{"formula": "a Σ5(310) grain boundary in Mo with O in hole 1 and C in hole 3 and O for its tight atom", "xc": "DFT-r2SCAN", "grain boundary excess volume [Å]": 1.34, "specific resistance γR [fΩ m²]": 3.017}
{"formula": "Ru(10-11) GB", "xc": "DFT-r2SCAN", "grain boundary excess volume [Å]": 0.0591, "specific resistance γR [fΩ m²]": 0.286}
{"formula": "Cu Σ9(114) grain boundary (structure 2) with substitutional S at the loose site", "xc": "DFT-r2SCAN", "grain boundary excess volume [Å]": 0.845, "specific resistance γR [fΩ m²]": 0.438}
{"formula": "Σ5(100) twist grain boundary in Cu with O at interstitial site 1", "xc": "DFT-r2SCAN", "grain boundary excess volume [Å]": 0.503, "specific resistance γR [fΩ m²]": 0.481}
{"formula": "(21-30) grain boundary in Ru with S substituted at the large-volume site", "xc": "DFT-r2SCAN", "grain boundary excess volume [Å]": 0.889, "specific resistance γR [fΩ m²]": 0.95}
{"formula": "a Σ3(111) grain boundary in Mo with O for its tight atom", "xc": "DFT-r2SCAN", "grain boundary excess volume [Å]": 0.464, "specific resistance γR [fΩ m²]": 0.939}
{"formula": "Mo Σ11(332) grain boundary substitutionally co-doped with S (loose site) and C (tight site)", "xc": "DFT-r2SCAN", "grain boundary excess volume [Å]": 1.16, "specific resistance γR [fΩ m²]": 1.283}
{"formula": "Ir Σ19(331) GB with interstitial O at site 1", "xc": "DFT-r2SCAN", "grain boundary excess volume [Å]": 0.713, "specific resistance γR [fΩ m²]": 0.739}
{"formula": "Si-decorated Σ3(112) GB in W (interstitial position 1)", "xc": "DFT-r2SCAN", "grain boundary excess volume [Å]": 1.14, "specific resistance γR [fΩ m²]": 1.950}
{"formula": "a Σ9(221) grain boundary in Co with S in hole 1 and O for its tight atom, in a 2-fold cell", "xc": "DFT-r2SCAN", "grain boundary excess volume [Å]": 0.886, "specific resistance γR [fΩ m²]": 1.295}
{"formula": "a Σ11(113) grain boundary in Cu with C in hole 2", "xc": "DFT-r2SCAN", "grain boundary excess volume [Å]": 0.715, "specific resistance γR [fΩ m²]": 0.824}
{"formula": "Σ9(114) CSL boundary in Mo with S inserted interstitially at site 2", "xc": "DFT-r2SCAN", "grain boundary excess volume [Å]": 0.785, "specific resistance γR [fΩ m²]": 1.161}
{"formula": "Σ19(331) Cu GB with V_Cu at the large-volume site", "xc": "DFT-r2SCAN", "grain boundary excess volume [Å]": 0.274, "specific resistance γR [fΩ m²]": 0.207}
{"formula": "(11-23) grain boundary in Ru with C substituted at the small-volume site", "xc": "DFT-r2SCAN", "grain boundary excess volume [Å]": 0.449, "specific resistance γR [fΩ m²]": 0.8}
{"formula": "Mo Σ7(123) GB with interstitial P at site 1", "xc": "DFT-r2SCAN", "grain boundary excess volume [Å]": 0.729, "specific resistance γR [fΩ m²]": 1.011}
{"formula": "Mo Σ3(111) GB + V_Mo (loose site, 2× cell)", "xc": "DFT-r2SCAN", "grain boundary excess volume [Å]": 0.294, "specific resistance γR [fΩ m²]": 0.874}
{"formula": "Σ13(510) CSL boundary in W with solute C placed interstitially at site no. 1", "xc": "DFT-r2SCAN", "grain boundary excess volume [Å]": 0.334, "specific resistance γR [fΩ m²]": 1.402}
{"formula": "(10-14) grain boundary in Ru with interstitial O at site 1 and substitutional O at the tight site", "xc": "DFT-r2SCAN", "grain boundary excess volume [Å]": 0.730, "specific resistance γR [fΩ m²]": 0.894}
{"formula": "a Σ3(111) grain boundary in Rh with Cl for its roomy atom and Cl for its tight atom, in a 3-fold cell", "xc": "DFT-r2SCAN", "grain boundary excess volume [Å]": 5.84, "specific resistance γR [fΩ m²]": 168.548}
{"formula": "W Σ3(110) twist GB with P_i at site 1", "xc": "DFT-r2SCAN", "grain boundary excess volume [Å]": 0.606, "specific resistance γR [fΩ m²]": 1.840}
{"formula": "a Σ19(116) grain boundary in W with Cl in hole 1", "xc": "DFT-r2SCAN", "grain boundary excess volume [Å]": 0.739, "specific resistance γR [fΩ m²]": 1.195}
{"formula": "a Σ13(320) grain boundary in Ir with C in hole 1", "xc": "DFT-r2SCAN", "grain boundary excess volume [Å]": 0.451, "specific resistance γR [fΩ m²]": 0.437}
{"formula": "Ir Σ19(331) GB with interstitial F at site 1", "xc": "DFT-r2SCAN", "grain boundary excess volume [Å]": 1.09, "specific resistance γR [fΩ m²]": 0.87}
{"formula": "Σ5(210) grain boundary in Rh with B at interstitial site 1 and substitutional Si at the tight site", "xc": "DFT-r2SCAN", "grain boundary excess volume [Å]": 1.23, "specific resistance γR [fΩ m²]": 0.897}